Calculated properties

* Ga2NAs (P3m1), +0.5% biaxial strain in the (11-20) plane: r2SCAN strain energy 0.169 meV per atom, half-trace of the in-plane stress tensor (compression negative) 0.723 GPa
* Cu2SrO2 (I4_1/amd), -1% uniaxial strain along [001]: r²SCAN+D4 strain energy 0.665 meV per atom, uniaxial stress (+ tensile, − compressive) -1.478 GPa
* In3P2As (P-3m1), +1% uniaxial strain along [0001]: GFN1-xTB (tight binding) strain energy 0.478 meV per atom, uniaxial stress (+ tensile, − compressive) 0.575 GPa
* delafossite AgInO2 (R-3m), +2.4% uniaxial strain along [1-100]: PET-OMat-S (machine-learned potential) strain energy 3.203 meV per atom, uniaxial stress (+ tensile, − compressive) 2.778 GPa
* Ca2BaSeO6 (R-3), -2% biaxial strain in the (0001) plane: PET-OMat-S (machine-learned potential) strain energy 8.782 meV per atom, half-trace of the in-plane stress tensor (compression negative) -5.043 GPa
* BiIn2SbTe6 (Pm), +3% biaxial strain in the (001) plane: r²SCAN+D3(BJ) strain energy 12.34 meV per atom, half-trace of the in-plane stress tensor (compression negative) 1.940 GPa
* Al4InSb5 (Imm2), -1.5% biaxial strain in the (001) plane: PBEsol strain energy 3.322 meV per atom, half-trace of the in-plane stress tensor (compression negative) -1.196 GPa
* Zn2GaPN4 (I-4), +1% biaxial strain in the (001) plane: PBEsol+U strain energy 1.505 meV per atom, half-trace of the in-plane stress tensor (compression negative) 2.478 GPa
* InRbO2 (R-3m), +1.5% uniaxial strain along [0001]: r2SCAN strain energy 1.586 meV per atom, uniaxial stress (+ tensile, − compressive) 2.387 GPa
* BaPb3O4 (I4mm), -0.75% uniaxial strain along [100]: r²SCAN+rVV10 strain energy 0.297 meV per atom, uniaxial stress (+ tensile, − compressive) -0.649 GPa
* GaAlB2Sb4 (Pmm2), +3% biaxial strain in the (001) plane, other dimensions held: AM05 strain energy 19.00 meV per atom, half-trace of the in-plane stress tensor (compression negative) 4.144 GPa
* AlAuHf (F-43m), +1% biaxial strain in the (001) plane, other dimensions held: SCAN strain energy 3.862 meV per atom, half-trace of the in-plane stress tensor (compression negative) 3.098 GPa